CaMg2Cu4 (I4/mcm), (101) surface, 11.1 Å film / hybrid DFT (HSE06) (remark: doubtful: it includes the strain energy of another functional's geometry) / E_surf 1.00 J m-2